Crystal  Space group  Functional  Result
Sr₂KSbCl₈  P2/m  r²SCAN+rVV10  K 3p orbital occupancy per atom 6.0; potassium 3p band centre (filled states only, valence band top at zero) -11.59 eV; Sb 5s orbital occupancy per atom 2.0; antimony 5s band centre (filled states only, valence band top at zero) -6.97 eV; Sb 5p orbital occupancy per atom 1.9; Cl 3p orbital occupancy per atom 5.7
Sr-Ca-Al-Sn compound SrCa₄Al₅Sn  P6̄m2  r2SCAN  Al 3p orbital occupancy per atom 2.7; occupied Al 3p band center relative to the Fermi level -2.50 eV; Sn 5s orbital occupancy per atom 1.7; occupied Sn 5s band center relative to the Fermi level -6.78 eV; Sn 5p orbital occupancy per atom 4.1; occupied Sn 5p band center relative to the Fermi level -1.30 eV
Ca-Y-In compound CaY₄In₅  P4/mmm  r2SCAN  Y 4d orbital occupancy per atom 2.1; occupied Y 4d band center relative to the Fermi level -2.09 eV; In 5s orbital occupancy per atom 1.2; occupied In 5s band center relative to the Fermi level -5.83 eV; In 5p orbital occupancy per atom 2.3; occupied In 5p band center relative to the Fermi level -2.15 eV
yttrium magnesium nickel oxide Y₂MgNiO₆  P2₁/c  r²SCAN+U  Y 4d orbital occupancy per atom 1.2; yttrium 4d band centre (filled states only, valence band top at zero) -2.46 eV; Ni 3d orbital occupancy per atom 7.9; nickel 3d band centre (filled states only, valence band top at zero) -3.56 eV; O 2p orbital occupancy per atom 5.0; oxygen 2p band centre (filled states only, valence band top at zero) -1.97 eV
Ca-La-Ni-Al compound CaLaNi₂Al₄  Amm2  r2SCAN  Al 3p orbital occupancy per atom 2.4; occupied Al 3p band center relative to the Fermi level -2.72 eV
ordered SnSe₀.₅S₁.₅  Pmn2₁  r²SCAN+rVV10  Sn 5s orbital occupancy per atom 1.2; tin 5s band centre (filled states only, valence band top at zero) -7.63 eV; Sn 5p orbital occupancy per atom 2.0; Se 4p orbital occupancy per atom 4.4; selenium 4p band centre (filled states only, valence band top at zero) -1.84 eV; S 3p orbital occupancy per atom 4.5
Rb2HgF4  I4/mmm  r2SCAN  Rb 4p orbital occupancy per atom 6.0; rubidium 4p band centre (filled states only, valence band top at zero) -8.99 eV; Hg 5d orbital occupancy per atom 9.9; mercury 5d band centre (filled states only, valence band top at zero) -4.29 eV; F 2p orbital occupancy per atom 5.8; fluorine 2p band centre (filled states only, valence band top at zero) -2.54 eV
YBi2WO8  Cmmm  r2SCAN  W 5d orbital occupancy per atom 3.0; occupied W 5d band center relative to the Fermi level -5.15 eV; O 2p orbital occupancy per atom 4.9; occupied O 2p band center relative to the Fermi level -3.29 eV
Sc8Ru2Sn  Imm2  r2SCAN  Sc 3d orbital occupancy per atom 1.8; occupied Sc 3d band center relative to the Fermi level -1.54 eV; Ru 4d orbital occupancy per atom 7.5; occupied Ru 4d band center relative to the Fermi level -2.17 eV; Sn 5s orbital occupancy per atom 1.4; occupied Sn 5s band center relative to the Fermi level -8.25 eV
Zr-Au compound Zr₂Au₃  I4/mmm  r2SCAN  Zr 4d orbital occupancy per atom 3.1; occupied Zr 4d band center relative to the Fermi level -2.59 eV; Au 5d orbital occupancy per atom 9.5; occupied Au 5d band center relative to the Fermi level -5.25 eV
V2MoSe2S4  P3m1  r²SCAN+rVV10  V 3d orbital occupancy per atom 3.8; occupied V 3d band center relative to the Fermi level -2.85 eV; Mo 4d orbital occupancy per atom 5.3; occupied Mo 4d band center relative to the Fermi level -2.65 eV; Se 4p orbital occupancy per atom 4.2; occupied Se 4p band center relative to the Fermi level -3.15 eV
sodium lithium plutonium chloride NaLiPuCl₅  C2/c  r²SCAN+U  Pu 6d orbital occupancy per atom 1.7; Pu 5f orbital occupancy per atom 5.2; plutonium 5f band centre (filled states only, valence band top at zero) -0.66 eV; Cl 3p orbital occupancy per atom 5.5; chlorine 3p band centre (filled states only, valence band top at zero) -2.80 eV